Computed values

Crystal	Symmetry	Case	Functional	Result
Pt<sub>3</sub>Pd	No. 139	+3% (001) biaxial strain	PET-OMAD-S (machine-learned potential)	energy relative to the unstrained cell 11.73 meV/atom; mean in-plane stress, positive in tension 4.097 GPa
solid hydrogen peroxide (HO)	-	+2.4% (110) biaxial strain, out-of-plane dimension fixed	r2SCAN+D3(BJ)	energy relative to the unstrained cell 1.381 meV/atom; mean in-plane stress, positive in tension 1.136 GPa
MgAg<sub>2</sub>Cu	No. 139	+2.4% (110) biaxial strain	EAM (force field)	energy relative to the unstrained cell 9.013 meV/atom; mean in-plane stress, positive in tension 3.407 GPa
zinc(II) selenide	-	ε = +3% along [111], all other strain components zero	GAM	energy relative to the unstrained cell 5.636 meV/atom; uniaxial stress, positive in tension 2.531 GPa
AuAgCl6	R-3	-0.5% biaxial strain in the (0001) plane	LDA	energy relative to the unstrained cell 0.163 meV/atom; mean in-plane stress, positive in tension -0.260 GPa
K3ScCl6	R-3	+2.4% uniaxial strain along [0001]	PBEsol	energy relative to the unstrained cell 0.900 meV/atom; uniaxial stress, positive in tension 0.403 GPa
ordered Ge<sub>0.5</sub>Si<sub>0.5</sub>O<sub>2</sub>	No. 65	+1% (001) biaxial strain	GAM	energy relative to the unstrained cell 1.508 meV/atom; mean in-plane stress, positive in tension 3.094 GPa
Rb2PdF3Cl	Amm2	+4.5% shear strain between [001] and [010]	r2SCAN	energy relative to the unstrained cell 1.895 meV/atom; shear stress 0.602 GPa